First-principles data

alpha-quartz silica, complex formed by a F-for-O substitution and a S-for-O substitution, net spin 1 μB at charge 0 and 0 μB at charge -1, in a metastable form at charge 0 / HISS (remark: it has rearranged away from the named sites; one charge is never the lowest (negative U); such values missed their lab check) / Eem for electron capture at q = 0 (vertical, if radiative) 0.28 eV / E_opt (vertical), electron photoionization to the conduction band from charge -1 5.82 eV / vertical optical emission energy, defect to valence band, charge -1 before capture 3.16 eV / vertical excitation energy from the VBM to the defect level, initial charge state 0 8.69 eV
monoclinic HfO2 in P21/c, vacancy of Hf next to interstitial H, net spin 0 μB at charge +1 and 1 μB at charge 0, in a metastable form at charge +1 / HISS (remark: may be a broken-symmetry spin state; such values missed their lab check) / Eem for electron capture at q = +1 (vertical, if radiative) 4.51 eV
sapphire (alumina), Au-for-Al substitution, net spin 0 μB at charge +2 and 1 μB at charge +1 / HSE06 (remark: such energies were too low in their lab check) / Eem for electron capture at q = +2 (vertical, if radiative) 4.83 eV / E_opt (vertical), electron photoionization to the conduction band from charge +1 7.58 eV / vertical optical emission energy, defect to valence band, charge +1 before capture 0.53 eV / vertical excitation energy from the VBM to the defect level, initial charge state +2 3.28 eV
silicon-I, complex formed by a substitutional Ge atom and a native Si interstitial, net spin 1 μB at charge +1 and 0 μB at charge 0, in a metastable form at charge +1 / DD-r²SCAN (remark: it has rearranged away from the named sites; one charge is never the lowest (negative U); such values missed their lab check) / Eem for electron capture at q = +1 (vertical, if radiative) 0.49 eV / E_opt (vertical), electron photoionization to the conduction band from charge 0 1.08 eV / vertical optical emission energy, defect to valence band, charge 0 before capture 0.07 eV / vertical excitation energy from the VBM to the defect level, initial charge state +1 0.66 eV
4H-SiC in P63mc, As on Si's site next to vanadium (V, which isn't a vacancy) on Si's site, on the hexagonal site of Si and the quasi-cubic site of Si, net spin 0 μB at charge +2 and 1 μB at charge +1 / HISS (remark: the pair isn't bound at some charges; such values missed their lab check) / Eem for electron capture at q = +2 (vertical, if radiative) 2.79 eV / E_opt (vertical), electron photoionization to the conduction band from charge +1 3.56 eV / vertical optical emission energy, defect to valence band, charge +1 before capture 0.13 eV / vertical excitation energy from the VBM to the defect level, initial charge state +2 0.89 eV
HZO in No. 7, complex formed by a Ga-for-Hf substitution and an O vacancy defect, on the O site with 2 Hf + 1 Zr neighbours at a mean 2.11 Å, net spin 0 μB at charge +1 and 1 μB at charge 0, in a metastable form at charge +1 / HISS (remark: one charge is never the lowest (negative U); the host also self-traps holes; such values missed their lab check) / vertical optical emission energy, defect to valence band, charge 0 before capture 3.14 eV / vertical excitation energy from the VBM to the defect level, initial charge state +1 6.06 eV
cubic yttrium oxide, Ge-for-Y substitution, on the Y site with 6 O neighbours at a mean 2.28 Å, net spin 0 μB at charge -1 and 1 μB at charge -2, in a metastable form at charge -1 / r²SCAN (remark: the host also self-traps holes; such energies were too low in their lab check) / vertical optical emission energy, defect to valence band, charge -2 before capture 2.70 eV